When the etch step (*O)SiF3 + HF(g) + NH3(g) → *OH + NH3(g) + SiF4(g) (HF breaking the last Si-O back bond, with NH3 as the proton's relay; once the site has reacted with 1 HF) on hydroxylated α-quartz SiO2(0001) with 9.7 geminal silanols per nm² (in-plane supercell area: 1.44 nm2) is calculated with transition-state theory on ωB97M-V//r²SCAN+rVV10 with a CCSD(T) cluster correction (remark: r2SCAN+rVV10 missed its lab check on barriers; a barrierless path may exist; a lower path may exist; the products lie above the transition state), the log10 of the rate constant of crossing the barrier in s⁻¹ (from an intermediate, 25 °C) is -5.6, the log10 of the rate constant of crossing the barrier in s⁻¹ (from an intermediate, 250 °C) is 2.8 and the log10 of the rate constant of crossing the barrier in s⁻¹ (from an intermediate, 600 °C) is 7.4.